First-principles data

GGA-PBEsol run on YPdCu2 (Fm-3m) (remark: doubtful: the cell and its end members may not have kept one structure) finished: mixing energy relative to PdCu and YCu in the Pm-3m structure = -141.4 meV atom⁻¹